DFT results

| Formula | System | Method | Remark | Al 2p3/2 binding energy (referenced to the vacuum level of the adsorbate-free surface, calibrated to one measured line) [eV] |
|---|---|---|---|---|
| hydroxyl-covered (0001) face of alpha-Al2O3 bearing 15.3 bridged OH groups per square nanometre | Al atom (bonded to Cl, and to O of the surface) of intact adsorbed AlCl, at a coverage of 0.73/nm² | PBEsol ΔSCF on r²SCAN+rVV10 geometries | its lab check passed, but had no case like this; partly dissociated, with a bond stretched by over 18%; its calibration, in a metal, may not carry over | 77.53 |